DFT results

At the HSE06 level, Mg on Al's site in alpha-Al2O3 [R-3c] (charge +1, spin 1, about C1 symmetry, nucleus: O with 3 Al at 1.84 to 1.92 Å and 1 Mg at 1.96 Å, 4.25 Å from the atom with the most spin) (remark: the sign means little, as η is near 1) shows a ¹⁷O nuclear quadrupole coupling e²Qq/h of 1.90 MHz and a η_EFG of 0.96.